In₂NP (Pmc2₁, orthorhombic), +1% uniaxial strain along [100] by DFT-PBEsol -> ΔE vs. the undeformed cell 0.690 meV per atom, uniaxial tensile stress (negative in compression) 1.104 GPa
ordered In₀.₅Al₁.₅O₃ (Cm, monoclinic), +1.6% biaxial strain in the (001) plane, other dimensions held by DFT-PBEsol -> ΔE vs. the undeformed cell 3.883 meV per atom, mean in-plane normal stress in the tension-positive convention 4.133 GPa
LuYLa₂O₆ (Pm, monoclinic), -1% uniaxial strain along [001] by DFT-PBE -> ΔE vs. the undeformed cell 0.178 meV per atom, uniaxial tensile stress (negative in compression) -0.561 GPa
NiPtFeMn (P4mm, tetragonal), +1.5% biaxial strain in the (100) plane by MACE-MPA-0 (machine-learned potential) -> ΔE vs. the undeformed cell 6.244 meV per atom, mean in-plane normal stress in the tension-positive convention 4.926 GPa
ordered Ta₀.₅Nb₀.₅As₀.₅P₀.₅ (Pmm2, orthorhombic), +1.5% biaxial strain in the (001) plane by DFT-PBE -> ΔE vs. the undeformed cell 7.880 meV per atom, mean in-plane normal stress in the tension-positive convention 5.120 GPa
ordered GaP₀.₅As₀.₅ (P4̄m2, tetragonal), +0.5% biaxial strain in the (100) plane by MACE-MPA-0 (machine-learned potential) -> ΔE vs. the undeformed cell 0.494 meV per atom, mean in-plane normal stress in the tension-positive convention 0.711 GPa
Ga₃PAs₂ (P3m1, trigonal), +0.75% biaxial strain in the (0001) plane by GFN1-xTB (tight binding) -> ΔE vs. the undeformed cell 1.026 meV per atom, mean in-plane normal stress in the tension-positive convention 0.931 GPa
NiPtGeSi (Pm, monoclinic), -0.5% biaxial strain in the (010) plane by MACE-MPA-0 (machine-learned potential) -> ΔE vs. the undeformed cell 0.341 meV per atom, mean in-plane normal stress in the tension-positive convention -0.759 GPa